Calculated properties

According to DFT (PBEsol), As substituting for S (As(S)) (site 4 of 4) in Pb6SnS7 (Immm) (1 in 14) (remark: doubtful: it relaxed to a cell whose proportions differ from the given one's by over 8%) has a substitution energy of 1.33 eV.
At the r2SCAN meta-GGA level, a (110)-oriented AgInSn2 surface (P4/mmm) (11.7 Å film) shows a surface energy of 0.39 J/m2.